Computed values

formula & case & functional & remark & result \\
\hline
amorphous oxide of Ga and Zn in the atomic ratio 1:2 & O atom (bonded to 1 Ga and 3 Zn; 3.58 Å from the defect) at interstitial H (charge +1; as a hydroxyl; nearest metals Ga at 2.4 Å, Zn at 2.4 Å, Zn at 2.4 Å, Zn at 2.7 Å and Zn at 2.9 Å) & r²SCAN & such values missed their lab check; a learned potential made the glass; includes a lasting rearrangement of the glass & quadrupole coupling C_Q of ¹⁷O -2.70 MHz; field-gradient asymmetry η 0.80 \\
bare Ru(0001) versus amorphous SiO2 with 4.1 OH per nm² & initial uptake of triethylaluminium after the inhibitor (dimethylamino)trimethylsilane (100 Pa; a layer with a one-molecule gap in each cell wherever it stays), precursor at 10 Pa & transition-state theory on rev-vdW-DF2//r2SCAN+rVV10 (no better than guessing on published processes) & this method missed its lab check on sticking probabilities; first steps on ideal surfaces, not a film's selectivity; one patch of a glass that a learned potential made; the slab has a lower form; this approach missed its lab check on selectivity; uptake on Ru(0001) may be too high; uptake on SiO2 may be too high & log10 of the uptake rate on Ru(0001) over that on SiO2 (150 °C) 4.0; log10 of the uptake rate on Ru(0001) over that on SiO2 (250 °C) 4.5 \\
the gas-phase dissociative electron attachment e⁻ + Se(iPr)Cl → SeCl⁻ + iPr & - & r2SCAN-D4//ωB97X-D3(BJ) & not checked against measurements & thermochemical threshold energy at 0 K -0.01 eV \\
individual In atom on free-standing graphene with a pore-6 defect (six atoms of one ring removed) and 6 O substitutionals on the rim sites & - & r2SCAN+rVV10 & not checked against measurements; leaving the opening costs more & barrier to pass through the sheet from where it lands 0.01 eV \\